gaseous W(CO)4(NCMe), name: (acetonitrile)tetracarbonyltungsten | ωB97M-V//ωB97X-D3(BJ) | change in the cation's energy on relaxing from the neutral's geometry -0.22 eV | change in the anion's energy on relaxing from the neutral's geometry -0.11 eV
gaseous NbF3 | ωB97M-V//PBE0-D3(BJ) (remark: a ground state's spin is unsure) | energy of the broken-symmetry singlet relative to the triplet 6.4 kJ/mol
gaseous InCl2(OPh) | PBE0-D3(BJ) | In-Cl distance (centre to ligand) 2.292 Å | In-O distance (centre to ligand) 1.974 Å | intrinsic atomic orbital charge on the central In 1.16 e | Bader charge on the central In 1.71 e
Bi3Se4 in R-3m, r2SCAN-optimized geometry | r2SCAN + Boltzmann transport with a constant mean free path (remark: this method missed its lab check; without dispersion, so weakly bound layers or chains may lie too far apart; so anisotropic that a polycrystal's value can lie far from the mean) | apparent carrier density from the size of the mean Hall coefficient at 295 K 1.11 ×10²² cm⁻³ | Hall mobility at 295 K per nm of mean free path 1.68 cm²/(V s)
Co in P63/mmc, isolated 1.78 nm thick (0001) slab, thickness 9 ML, temperature 300 K, current direction [11-20] | GGA-PBEsol (remark: not checked against measurements) | ballistic conductance per width 26.8 G₀/nm | ballistic conductance per cross-sectional area 1.16 ×10¹⁵ S/m² | ratio to the bulk's ballistic conductance per area 1.04 | ratio to the bulk's conductivity (at the same constant relaxation time) 1.07 | share of the ballistic conductance in the majority spin channel 43 %
amorphous 4:2:3 indium-gallium-zinc oxide, Ga atom (bonded to 5 O at 1.84 to 2.10 Å), no defects, quench #1 | r²SCAN (remark: such values missed their lab check; a learned potential made the glass; the sign means little, as η is near 1) | quadrupole coupling C_Q of ⁷¹Ga 8.3 MHz | field-gradient asymmetry η 0.91
low-density amorphous InGaZnO4 (5.24 g/cm³), Ga atom (bonded to 4 O; 3.48 Å from the defect) at interstitial H (charge +1; as a hydroxyl; nearest metals Zn at 2.4 Å, Zn at 2.5 Å, In at 2.7 Å, Ga at 3.5 Å and In at 3.6 Å) | r²SCAN (remark: such values missed their lab check; a learned potential made the glass) | quadrupole coupling C_Q of ⁷¹Ga 21.5 MHz | field-gradient asymmetry η 0.73
BN in F-43m, coherent twin boundary on (111), a rotation twin | r²SCAN | expansion normal to the fault 0.019 Å | step in an electron's potential energy across the fault (going towards the cation face) 0.040 eV